NbNiSi<sub>2</sub> (niobium nickel silicide) in P4/nmm was studied in HSE06, where its net spin moment equals 0.2 μB per atom.

Within GGA-PBEsol, intermetallic Ru<sub>5</sub>Co (10-10) in R32 (6.6 Å thin film) (remark: doubtful) is found to have a net spin moment of 0.1 μB per atom.

Within r2SCAN+rVV10, intermetallic CoAg<sub>2</sub>Al<sub>2</sub> (110) in I4mm (14.6 Å thin film) is found to have a net spin moment of 0.2 μB per atom.

intermetallic ScHfCuGa in F-43m was studied in r²SCAN (remark: doubtful), where its net spin moment equals 0.2 μB per atom.

intermetallic FeCoNi<sub>2</sub> (10-10) in P-3m1 (8.5 Å thin film) was studied in HISS, where its net spin moment equals 1.7 μB per atom.

A sheet of VSb<sub>3</sub>Se<sub>8</sub> in R-3m (2L) was studied in LDA, where its net spin moment equals 0.1 μB per atom.

Within r2SCAN+rVV10, intermetallic CoNi<sub>3</sub>Al<sub>3</sub> (100) in Imm2 (4.0 Å thin film) is found to have a net spin moment of 0.4 μB per atom.

TiNi3Al4 in I4/mmm was studied in HSE06, where its net spin moment equals 0.2 μB per atom.

Within HSE06, a (10-10) film of intermetallic Zr<sub>2</sub>NiZn<sub>3</sub> (ca. 9 Å thick, in the ordered crystal's own setting, outermost Zn sites occupied by Hg) is found to have a net spin moment of 0.3 μB per atom.

A (100)-oriented surface of CsCo<sub>3</sub>O<sub>6</sub> (cesium cobalt oxide) in C2/m (9.4 Å thin film) was studied in r2SCAN+rVV10, where its net spin moment equals 0.2 μB per atom.

Within HSE06, K<sub>3</sub>NiO<sub>2</sub> (potassium nickel oxide) in P4<sub>2</sub>/mnm is found to have a net spin moment of 0.2 μB per atom.

Within HSE12s, the (11-20) surface of NiCu5 in P-3m1 (5.0 Å film) is found to have a net spin moment of 0.2 μB per atom.